Ga4MnRe3Si4 [I4mm], uniaxial [110] strain of +3% | PET-MAD-S 1.6 (machine-learned potential) (remark: without LO-TO splitting) | ω_max(Γ) 428 cm-1
Cd3Mg2SeTe4 [R3m] | PET-MAD-S 1.6 (machine-learned potential) (remark: without LO-TO splitting) | ω_max(Γ) 306 cm-1
CoMgZr [Cmcm] | PET-OMat-S (machine-learned potential) (remark: without LO-TO splitting) | ω_max(Γ) 271 cm-1
B2Ga5InSb8 [R3m], uniaxial [11-20] strain of -1% | DFT (PBEsol) (remark: without LO-TO splitting) | ω_max(Γ) 545 cm-1
As2BaMg2O8 [R-3], under an applied pressure of 4.5 GPa | r2SCAN+D4 (remark: without LO-TO splitting) | ω_max(Γ) 925 cm-1
anti-CdI2-type dititanium monoxide [P-3m1], shear strain of +1.5% between the [11-20] and [1-100] directions | BEEF-vdW (remark: without LO-TO splitting) | ω_max(Γ) 474 cm-1
CuInZnZr [F-43m] | hybrid DFT (HSE06) (remark: without LO-TO splitting) | ω_max(Γ) 190 cm-1
TiOsIrAl [F-43m] | DFT (PBEsol) (remark: without LO-TO splitting) | ω_max(Γ) 333 cm-1
CaAgSbO4 [I-4], on the lattice of CaAgAsO4 | DFT (PBEsol) (remark: without LO-TO splitting) | ω_max(Γ) 720 cm-1
AlAsInP [Pmm2], uniaxial [001] strain of -1.5% | DFT (r2SCAN) (remark: without LO-TO splitting) | ω_max(Γ) 411 cm-1
Cd3SnTe4 [R-3m], on the lattice of Pb3SnTe4 | DFT (r2SCAN) (remark: without LO-TO splitting) | ω_max(Γ) 108 cm-1
LiTaO2 [P63/mmc] | DFT (PBEsol) (remark: without LO-TO splitting) | ω_max(Γ) 682 cm-1